DFT results

With GGA-PBEsol, we obtain for a neutral Ga vacancy in In2GaAs3 [I-4m2] (30-atom cell, from the pure elements) an E$_f$ of 3.22 eV.